An inhibitor layer of 1-hexene (bound by BuCHCH2 → C6H11* + ½ H2) on bare Ru(0001) (1.57 nm² cell) was studied in rev-vdW-DF2//r²SCAN+rVV10 (remark: r2SCAN+rVV10 missed its lab check on layers' densities and losses; the full layer's count is a toss-up), where its θ_sat, until sites run out or further molecules gain over 1.6 eV less than the first equals 5.1 molecules per nm². An inhibitor layer of (dimethylamino)trimethylsilane (bound by SiMe3(NMe2) → SiC5H14N* + ½ H2) on bare copper(100) (supercell area of 1.01 nm²) was studied in optB88-vdW//r²SCAN+rVV10 (remark: r2SCAN+rVV10 missed its lab check on layers' densities and losses; the full layer is unfavourable at 200 °C and 100 Pa), where its θ_sat, until sites run out or further molecules gain over 0.5 eV less than the first equals 2.0 molecules per nm². Within optB88-vdW//r²SCAN+rVV10, an inhibitor layer of FC6H4NH2 (bound by FC6H4NH2 → C6H5NF* + H*, opening a bond of the surface) on SiOCH, modeled as methylated amorphous SiO₂ with 2.8 Si-CH₃ and 1.4 OH per nm² (supercell area of 1.45 nm²) (remark: r2SCAN+rVV10 missed its lab check on layers' densities and losses; one patch of a glass that a learned potential made; the slab may have a lower form; this layer may not form) is found to have a θ_sat, until sites run out or further molecules gain over 0.7 eV less than the first of 3.4 molecules per nm². An inhibitor layer of bis(dimethylamino)dimethylsilane (bound by SiMe2(NMe2)2 → SiC6H17N2* + ½ H2) on bare Pt(111) (1.67 nm² cell) was studied in r²SCAN+rVV10 (remark: this method missed its lab check on layers' densities and losses; another form might fill its gaps), where its θ_sat, until sites run out or further molecules gain over 1.2 eV less than the first equals 1.2 molecules per nm².